crystal & space group & theory & remark & K$_{0}$ [GPa] \\
\hline
ZnCd$_{3}$S$_{2}$Te$_{2}$ & Cm & GGA-PBEsol & - & 52 \\
Zr2MoRu & Fm-3m & GGA-PBEsol & - & 181 \\
LuCuIn$_{3}$ & I4mm & PET-MAD-S 1.6 (machine-learned potential) & - & 72 \\
L12 Pd$_{3}$Pb & - & PET-OMAD-S (machine-learned potential) & - & 143 \\
PbHgSe$_{2}$ & P3m1 & SOGGA11 & - & 24 \\
Ti$_{2}$HfBi & P4/mmm & HSE12s & - & 121 \\
Ag$_{2}$Cd$_{2}$In$_{2}$TeSe$_{5}$ & P1 & PET-OMat-S (machine-learned potential) & - & 42 \\
KReCl$_{6}$ & R-3 & PET-OMat-S (machine-learned potential) & doubtful: it relaxed to a cell whose proportions differ from the given one's by over 8% & 6 \\
LaPt4Zn & F-43m & GGA-PBEsol & - & 177 \\
Sc$_{3}$GaO & P6$_{3}$/mmc & GGA-PBEsol & - & 97 \\
ZrV$_{2}$TaN$_{4}$ & P2/m & GGA-PBEsol & - & 288 \\
V$_{4}$FeMo$_{3}$ & Fmmm & GGA-PBEsol & - & 243 \\
LuSbSe & I4/mmm & GGA-PBEsol & - & 77 \\
La$_{2}$PtGa$_{3}$ & Imm2 & GGA-PBEsol & - & 83 \\
ordered Nb$_{2}$W$_{0.5}$Mo$_{0.5}$ & P-3m1 & MACE-MPA-0 (machine-learned potential) & - & 223 \\
Y$_{3}$CdAl$_{3}$Ge$_{2}$ & P-62m & GGA-PBEsol & - & 83 \\
Ta$_{3}$Cr$_{2}$ & R-3m & GGA-PBEsol & - & 227 \\
Ta$_{4}$ZrVN$_{6}$ & P-6 & MACE-MPA-0 (machine-learned potential) & - & 236 \\
GaAl3As3Sb & Amm2 & HISS & - & 73 \\
K$_{2}$InGaH$_{4}$ & Amm2 & PBEsol0 & - & 19 \\
Ge$_{3}$C & R-3m & GGA-PBEsol & - & 81 \\
Ba$_{4}$Zn$_{2}$BiAsSb$_{2}$ & Pm & PET-MAD-S 1.6 (machine-learned potential) & - & 32 \\
ScPtF$_{6}$ & P-1 & PET-OMat-S (machine-learned potential) & - & 17 \\
MgPtPd$_{2}$ & P4/mmm & SOGGA11 & - & 144 \\
ordered Mg$_{0.5}$Cd$_{0.5}$Se & I-42d & PET-OMAD-S (machine-learned potential) & - & 49 \\
VMg$_{3}$Se$_{4}$ & P-43m & GGA-PBEsol & - & 22 \\
WAg5 & R32 & EAM (force field) & - & 112 \\
CsMgSb & P4/nmm & DFT-LDA & - & 25 \\
Na$_{2}$Cu$_{2}$HfTe$_{4}$ & C2/m & GGA-PBEsol & - & 36 \\
Cu$_{3}$AsSe$_{4}$ & P-43m & HSE & - & 64 \\
BaTa$_{2}$Se$_{6}$ & P-31m & SevenNet-l3i5 (machine-learned potential) & - & 33 \\
Sr2In2O2Te3 & C2/m & SevenNet-l3i5 (machine-learned potential) & - & 32 \\